First-principles data

[r2SCAN] H_i in a-In-Si-O (In:Si = 5:1), mean across sites (remark: a learned potential made the glass; not checked against measurements; some of its traps are shallow in r2SCAN, and may ionise in a larger cell): energy as a hydroxyl beside two trapped electrons less that as a hydride (charge -1) = -0.66 eV
[HISS] interstitial H in a non-crystalline In-Mg-Zn mixed oxide (In:Mg:Zn = 3:1:2 by moles of metal), mean across sites (remark: a learned potential made the glass; not checked against measurements; some of its traps are shallow in r2SCAN, and may ionise in a larger cell): energy as a hydroxyl beside two trapped electrons less that as a hydride (charge -1) = -0.36 eV
[HSE06 (relaxed in HSE06)] H_i in a-In-Al-O (In:Al = 2:1), mean across sites (remark: a learned potential made the glass; not checked against measurements; some of its traps are shallow in r2SCAN, and may ionise in a larger cell): energy as a hydroxyl beside two trapped electrons less that as a hydride (charge -1) = -0.53 eV
[HSE06 (relaxed in HSE06)] interstitial H in amorphous In-Si-Zn oxide (In:Si:Zn = 3:1:2), mean over sites (remark: a learned potential made the glass; not checked against measurements; some of its traps are shallow in r2SCAN, and may ionise in a larger cell): energy as a hydroxyl beside two trapped electrons less that as a hydride (charge -1) = -0.50 eV